Simulation summary

| Crystal | Symmetry | Case | Theory | Remark | Formation energy per atom [eV/atom] |
|---|---|---|---|---|---|
| Cs1 Li2 Rb1 Se2 | P4mm | - | r2SCAN | - | -1.39 |
| Al1 Ru2 Si1 | Fm-3m | - | TM | - | -0.78 |
| Mo3 Ru4 W1 | P-6m2 | - | HSE06 | - | 0.11 |
| Ga5N3Sb2 | R3m | - | r2SCAN+SOC | doubtful: it includes the strain energy of another functional's geometry | -0.20 |
| C1 Hf4 N3 | Pmmm | - | r2SCAN | - | -1.84 |
| Cu6 Sb1 Sn1 | Fm-3m | - | r2SCAN | - | 0.10 |
| TiPt2O6 | P-31m | - | SCAN | - | -1.56 |
| Hf2 Rh1 V3 | R-3m | - | r2SCAN | - | -0.38 |
| Cs1 K1 Mg2 P2 | P4mm | - | r2SCAN | - | -0.78 |
| Sc1 Ti1 | P-3m1 | 2:2 superlattice | r2SCAN | doubtful | 0.07 |
| Al1 Cd1 Ir1 Rh1 | F-43m | - | OFR2 | - | -0.39 |
| Br3 Cs2 I1 Rb2 | Cmmm | - | WC | doubtful: it includes the strain energy of another functional's geometry | -1.82 |
| PrNiO3 | R-3c | - | r2SCAN | doubtful: the cells may be in different spin or electronic states, so their differences needn't come from the stated change | -2.53 |
| Hg6 S1 Se1 Te4 | C2 | - | rVV10 | doubtful: it includes the strain energy of another functional's geometry | -0.05 |
| Co1 Ni2 Si3 Zr3 | P-62m | - | BEEF-vdW | - | -0.76 |
| Fe2 O9 Pb1 Sr3 | P-3m1 | - | HSE06 | - | -1.87 |
| Co1 Ni1 Zn2 | P4/mmm | - | r2SCAN | - | -0.12 |
| Ga2 In3 Sb3 Te3 | Pmm2 | - | r2SCAN | - | -0.31 |
| Al1 V2 | Cmcm | - | PET-OMat-S (machine-learned potential) | - | -0.15 |
| Ag1 Au2 Cu1 | Cmmm | - | r2SCAN | - | -0.02 |
| K1 Sb1 Zn1 | P63/mmc | - | PBEsol | - | -0.37 |
| Ba3 Cu4 Sb4 Sr1 | C2/m | - | r2SCAN | - | -0.83 |
| Cu1 Ru1 V1 Zn1 | F-43m | - | MACE-MPA-0 (machine-learned potential) | - | -0.04 |
| Ag1 Al1 Sr2 | Fm-3m | - | LDA | - | -0.15 |
| C1 P1 Sb2 Ti4 | P-3m1 | - | LDA | - | -0.84 |
| InGa2AlSb4 | Amm2 | - | LDA | - | -0.11 |
| Al1 In1 Y3 Zn1 | I4/mmm | - | SG4 | - | -0.45 |
| As2 Bi1 In4 N1 | I-4 | - | MS-PBEl | doubtful: it includes the strain energy of another functional's geometry | 0.06 |
| Al3 W1 | P4/mmm | - | PET-OMat-S (machine-learned potential) | - | 0.05 |
| Al2 La2 S1 Se3 | Pm | - | PBEsol | - | -1.39 |
| ZrTa3Ga2 | Fmm2 | - | r2SCAN | - | -0.35 |
| Al1 Cu1 Se4 Zn2 | I-42m | - | optB88-vdW | doubtful: it includes the strain energy of another functional's geometry | -0.67 |